HSE06 run on an O vacancy in amorphous In-Ga-Zn oxide (In:Ga:Zn = 2:1:1), mean over sites (remark: a learned potential made the glass; not checked against measurements; the RPA puts such levels lower in energy; some of its traps are shallow in r2SCAN, and may ionise in a larger cell) finished: (2+/0) CTL below the CBM = -0.29 eV
r2SCAN+rVV10 run on pristine β-Ga2O3(010), Cl atom (in ClMoO2; bonded to Mo, and to Ga of the surface) of reacted MoO2Cl2 (split into ClMoO2 (on Ga and O) and Cl (on Ga)), adsorption density 0.73 nm⁻² (remark: the surface is metastable, as it has a lower form; other products may be lower) finished: d(Cl–Mo) = 2.70 Å, interatomic distance of the Cl-Ga bond (adsorbate to substrate) = 2.17 Å, height relative to the topmost heavy atom of the surface before adsorption = 1.7 Å
HSE06 on r2SCAN geometries run on amorphous InZnO_x (In/Zn = 1/5), O atom (bonded to 4 Zn; 3.81 Å from the defect) at interstitial H (charge -1; as a hydroxyl; nearest metals Zn at 2.3 Å, Zn at 2.3 Å, Zn at 2.6 Å, In at 2.6 Å and In at 2.6 Å) (remark: such values missed their lab check; a learned potential made the glass; metals trap two of the electrons, and in HSE06 such forms are almost never as stable as charge +1; the sign means little, as η is near 1) finished: ¹⁷O C_Q = -2.21 MHz
r2SCAN run on amorphous InZnO_x (In/Zn = 1/1), In atom (with a share of the trapped electrons; neighbours O at 2.15, 2.26, 2.28 and 2.31 Å; nearest metal Zn at 2.63 Å; 3.48 Å from the defect) at interstitial H (charge -1; as a hydroxyl; nearest metals Zn at 2.5 Å, Zn at 2.5 Å, In at 2.6 Å, In at 2.9 Å and In at 3.1 Å) (remark: not checked against measurements; a learned potential made the glass; it may ionize in a larger cell; metals trap two of the electrons, and in HSE06 such forms are almost never as stable as charge +1; includes a lasting rearrangement of the glass; without the cell's charged background, about 0.2 eV higher per unit of positive charge; with the core hole its sign may differ) finished: initial-state chemical shift of the In 1s binding energy from its mean in the defect-free film = 0.28 eV, In 1s binding energy shift without final-state effects, relative to the same atom in the absence of the defect = 0.41 eV
RPBE run on a single Ru adatom on one layer of pseudomorphic Zn on Cu(111) (remark: not checked against measurements; the adatom is only metastable, as it can enter the surface; the adatom is metastable, as it's lower once it enters or rearranges the surface; functionals disagree on its spin; the added element's arrangement is assumed) finished: exchange-mechanism migration barrier of the adatom at the surface = 0.896 eV
r2SCAN run on amorphous In-Ga-Zn oxide (In:Ga:Zn = 10:1:1), Zn atom (bonded to 4 O; to 5 O without the defect; 2.61 Å from the defect) at an O vacancy (charge 0; the missing O was bonded to 2 In, 1 Ga and 1 Zn; nearest metals In at 1.4 Å, Ga at 1.7 Å, In at 2.5 Å, Zn at 2.6 Å and In at 3.5 Å) (remark: such values missed their lab check; a learned potential made the glass) finished: ⁶⁷Zn quadrupolar coupling constant C_Q = -21.1 MHz, EFG tensor asymmetry = 0.78
r2SCAN run on amorphous GaZnO_x (Ga/Zn = 1/1), O atom (bonded to 4 Zn; 3.11 Å from the defect) at an O vacancy with one H 2.8 Å away (charge -1; as H on metal; the missing O was bonded to 2 Ga and 1 Zn; the metals nearest to the vacant site are Ga at 1.5 Å, Zn at 1.9 Å, Ga at 2.1 Å, Zn at 3.3 Å and Ga at 3.4 Å) (remark: such values missed their lab check; a learned potential made the glass; metals trap two of the electrons) finished: ¹⁷O C_Q = -2.00 MHz, EFG tensor asymmetry = 0.42
HSE06 run on F_ad on free-standing ML 2H-WSe2 at 2% tensile biaxial strain (remark: not checked against measurements) finished: ΔH_f(q = 0) vs F2 gas = -0.43 eV
r2SCAN+rVV10 with HSE06 band edges run on ordered Mg0.75Cd0.25Te (No. 215), lithium replacing cadmium, ordered alloy, elemental reference states for all atomic chemical potentials (remark: not checked against measurements) finished: defect formation energy E^f for a mid-gap Fermi level = -0.51 eV, lowest-formation-energy charge state at midgap = -1 e
HSE06 run on corundum (alumina), complex of calcium replacing aluminum and silicon replacing aluminum, charge +2, spin 1, about C1 symmetry, nucleus: O with 4 Al at 1.88 to 2.15 Å and 1 O at 2.13 Å, 7.14 Å from the atom with the most spin finished: principal component of A(¹⁷O) with the smallest absolute value = 11.0 MHz, intermediate-magnitude principal value of the ¹⁷O hyperfine tensor = 11.2 MHz, ¹⁷O HFC principal value A_ii (greatest in magnitude) = -110 MHz, A_iso^core(¹⁷O) = 33.9 MHz
PBEsol run on Ru (P63/mmc), ordered alloy with Ir on 1 of 16 Ru sites, neutral Ru15Ir cell of symmetry P-6m2 finished: average lattice constant a (per host unit cell) = 2.693 Å, mean c lattice constant per host cell = 4.255 Å
r2SCAN run on amorphous indium gallium zinc oxide with an atomic ratio of In:Ga:Zn = 5:1:3, O atom (bonded to 3 In; 3.35 Å from the defect) at interstitial H (charge +1; as a hydroxyl; nearest metals In at 2.5 Å, In at 2.6 Å, Zn at 2.6 Å, In at 2.7 Å and Zn at 2.7 Å) (remark: not checked against measurements; a learned potential made the glass; without the cell's charged background, about 0.2 eV higher per unit of positive charge; with the core hole its sign may differ) finished: initial-state chemical shift of the O 1s binding energy from its mean in the defect-free film = -0.20 eV, O 1s binding energy shift without final-state effects, relative to the same atom in the absence of the defect = 0.14 eV
DD-PBE0 on r2SCAN+rVV10 geometries run on perovskite-phase BaZrO3 with Zn occupying 1 of the Zr sites and La occupying 2 of the Ba sites in 8 formula units, space group P1, fully optimized lattice, most stable atomic arrangement found (remark: not checked against measurements) finished: computed energy band gap = 4.7 eV
RPBE + transition-state theory with a kT/h prefactor run on O vacancy near the SiO2/GaN interface, polar faces of GaN, 5.5 Å into the amorphous SiO2 from interface 2, the N face, (000-1), of GaN against SiO2, total charge 0, reaction: Si-Si + H2 → Si-H + H-Si (remark: one path at one site in one model; may include a change elsewhere in the stack; not checked against measurements) finished: lg(k_f/s⁻¹), ZPE-corrected, at 125 °C = -9.2, lg(k_f/s⁻¹), ZPE-corrected, at 400 °C = 0.0, log10 k_−1 (k_−1 in s⁻¹, reverse step, ZPE-corrected) at 125 °C = -23.9, log10 k_−1 (k_−1 in s⁻¹, reverse step, ZPE-corrected) at 400 °C = -8.6
LDA run on layered hexagonal phase of Al0.67Sc0.33N with an yttrium cation fraction of 16.7%, constrained to stay flat, in-plane cell vectors of the wurtzite phase's (0001) plane scaled by +1% biaxial strain, one special quasi-random Al24Sc16Y8N48 cell (remark: not checked against measurements) finished: a = 3.426 Å, c-axis lattice parameter = 4.505 Å
PBEsol + Landauer transport run on Zn at the Σ5 symmetric tilt GB in bcc Mo with boundary plane (310) and tilt axis [001], dopant on Mo site, 1.27 dopant atoms/nm² (remark: the same calculation in r2SCAN missed its lab check on pure metals' clean boundaries; may not be converged) finished: solute contribution to the specific grain boundary resistance = 0.144 fΩ m², specific resistance = 0.781 fΩ m², average probability of electron reflection = 49.7 %, conductance per area from the Landauer formula = 0.6364 ×10¹⁵ S/m²